First-principles data

Calculations on chalcopyrite-type zinc silicon phosphide with r²SCAN+rVV10 yield a calculated density of 3.44 g/cc, a formation energy with respect to competing phases of -161 meV per atom and a cohesion energy of 3.79 eV atom⁻¹. In the lab, it shows a density of 3.39 g/cm³ (X-ray).
With r²SCAN+rVV10, we obtain for BeSr3O4 (space group R-3c) a calculated density of 4.85 g/cc, a formation energy with respect to competing phases of 3 meV per atom and a cohesion energy of 5.68 eV atom⁻¹.
With r2SCAN, we obtain for Pd4Ni4W3 (space group Immm) a calculated density of 13.62 g/cc, a cohesion energy of 5.37 eV atom⁻¹ and a Fermi-level density of states of 0.618 per eV per atom.
With r2SCAN, we obtain for NaSrHO (space group P4/nmm) a calculated density of 3.32 g/cc, a formation energy with respect to competing phases of 30 meV per atom and a cohesion energy of 3.61 eV atom⁻¹.
With r2SCAN, we obtain for Li2BeO2 (space group Pna21) a calculated density of 2.45 g/cc, a formation energy with respect to competing phases of 73 meV per atom and a cohesion energy of 4.84 eV atom⁻¹.
Calculations on Bi2Ta4Hf2Na (space group I4/mmm) with r2SCAN yield a calculated density of 12.72 g/cc, a formation energy with respect to competing phases of 70 meV per atom, a cohesion energy of 5.69 eV atom⁻¹ and a Fermi-level density of states of 0.92 per eV per atom.
With r²SCAN+U+rVV10, we obtain for tenorite (cupric oxide) a calculated density of 6.41 g/cc and a formation energy with respect to competing phases of 5 meV per atom. When CuO (C2/c) is measured, the density is 6.5 g/cm³ (tenorite).
With r²SCAN+U, we obtain for WAlO4 (space group P21/c) a calculated density of 7.56 g/cc. When WAlO4 (C2/m) is measured, the density is 7.69 g/cm³ (single crystal).